With r2SCAN molecular dynamics, we obtain for the recoil ejection of CuCl from the surface of Cl/Cu(100) at a coverage of 1.0 atoms/nm² (5.193 eV outward recoil normal to the surface applied to all of CuCl including shared ligands, one trajectory, 8 Cu-Cu and 3 Cl-Cu bonds to the surface, Cu 1.67 Å below the highest atom, A = 1.01 nm², T = 0 K) a rise of the CuCl (at 186.65 fs) of 3.51 Å.